1. LaYPdCu (F-43m): optPBE-vdW (remark: doubtful) mean Fermi velocity ⟨v_F⟩ 3.759 10⁵ m/s